Calculated properties

Mo2SSeTe2 [Pm] / r2SCAN+rVV10 / ΔH_f -0.51 eV/atom
Al4NPAs2 [P-42m] / PET-MAD-S 1.6 (machine-learned potential) / ΔH_f -0.67 eV/atom
cesium sodium mercury sulfide CsNaHgS2 [I-4m2] / SevenNet-0 (machine-learned potential) / ΔH_f -0.78 eV/atom
cesium potassium sodium phosphide CsKNaP [P-3m1] / r²SCAN / ΔH_f -0.39 eV/atom
yttrium hafnium zirconium nitride YHfZr2N [P4/mmm] / PET-MAD-S 1.6 (machine-learned potential) / ΔH_f -0.65 eV/atom
cesium rubidium oxide CsRbO [F-43m] / MS2 / ΔH_f -0.91 eV/atom
Zn2SSe [Cm] / rev-vdW-DF2 / ΔH_f -0.81 eV/atom
Al5P3As2 [Imm2] / optB88-vdW / ΔH_f -0.68 eV/atom
BeSiP2 [I-42d] / LDA / ΔH_f -0.39 eV/atom
Ta5V3W2Ru2 intermetallic [I4mm] / PET-OMat-S (machine-learned potential) / ΔH_f -0.18 eV/atom
Ba2Sr2Ag intermetallic [P4/mmm] / r²SCAN / ΔH_f -0.09 eV/atom
hafnium ruthenium iodide HfRuI6 [P-31m] / r2SCAN+D3(BJ) / ΔH_f -0.97 eV/atom
Mo4GaC2As [P-6m2] / r²SCAN / ΔH_f -0.12 eV/atom
Ta4Nb2V intermetallic [Cmmm] / BLYP (remark: doubtful: it includes the strain energy of another functional's geometry) / ΔH_f 0.13 eV/atom
KInO2 [P63/mmc] / r²SCAN / ΔH_f -1.81 eV/atom
NbPd2Al intermetallic [P4/mmm] / AM05 / ΔH_f -0.63 eV/atom
NaGa4 intermetallic [I4/mmm] / r²SCAN / ΔH_f -0.18 eV/atom
YNiGe [P63/mmc] / PET-OMat-S (machine-learned potential) / ΔH_f -0.77 eV/atom
Co9Al2Ga intermetallic [Immm] / SevenNet-0 (machine-learned potential) / ΔH_f -0.22 eV/atom
cadmium indium telluride CdIn2Te4 [I4/m] / PET-OMAD-S (machine-learned potential) / ΔH_f -0.23 eV/atom
TiAl2Si [Cmcm] / SCAN / ΔH_f -0.31 eV/atom
HfPtCu2 [P4/mmm] / r²SCAN / ΔH_f -0.35 eV/atom
MoRh6Sn [P4/mmm] / HSE / ΔH_f -0.41 eV/atom
TiMoS2Te2 [P3m1] / TM (remark: doubtful: it includes the strain energy of another functional's geometry) / ΔH_f -0.79 eV/atom
lanthanum tin lead oxide La6SnPbO4 [Cmmm] / SevenNet-0 (machine-learned potential) / ΔH_f -2.26 eV/atom
C2Si3 [Cm] / PET-OMat-S (machine-learned potential) / ΔH_f 0.49 eV/atom
BiSbS2O6F2 [Pm] / optPBE-vdW / ΔH_f -1.59 eV/atom
Ti3V3C2N4 [P3m1] / N12 / ΔH_f -1.09 eV/atom
AlSiTe3 [P-31m] / r2SCAN+SOC (remark: doubtful: it includes the strain energy of another functional's geometry) / ΔH_f -0.32 eV/atom
zirconium zinc carbide Zr3ZnC [Pm-3m] / r2SCAN+rVV10 / ΔH_f -0.52 eV/atom
ScPS2Se2 [C2] / N12 (remark: doubtful: it includes the strain energy of another functional's geometry) / ΔH_f -0.68 eV/atom
Sr3AsBi [Pmmn] / GGA-PBEsol / ΔH_f -1.03 eV/atom